Calculated properties

ZrPd2 in Fddd / PET-OMat-S (machine-learned potential) (remark: without LO-TO splitting) / highest-frequency Γ mode without LO–TO splitting: 194 1/cm
ZrNi2Cu3 in P6/mmm / r²SCAN (remark: without LO-TO splitting) / highest-frequency Γ mode without LO–TO splitting: 362 1/cm